{"formula": "Lu2Zr2O7", "sg": "Fd-3m", "case": "on the lattice of La2Zr2O7", "xc": "HSE", "theoretical band gap [eV]": 4.2}
{"formula": "Tl3SO4F", "sg": "No. 215", "case": "using the Cs3SO4F cell parameters", "xc": "HSE", "mean distance to the nearest neighbour [Å]": 2.149, "mean distance from the Tl site to its 6 nearest neighbours [Å]": 3.081}
{"formula": "Nd2AuZnSi2", "sg": "No. 187", "xc": "r²SCAN", "density of states within about 0.2 eV of the Fermi level [states/eV per atom]": 1.598, "spin polarisation near the Fermi level [%]": 93.01, "largest spin moment on one atom [μB]": 3.114}
{"formula": "VPtGa", "sg": "No. 194", "xc": "PET-OMat-S (machine-learned potential)", "remark": "not the ground state", "lowest optical phonon at the zone centre (negative if imaginary) [cm⁻¹]": 66.93}